{"formula": "C6H9N3O2", "sg": "P2_1", "xc": "optB88-vdW", "m_h* (harmonic average over directions) [m0]": 3.334}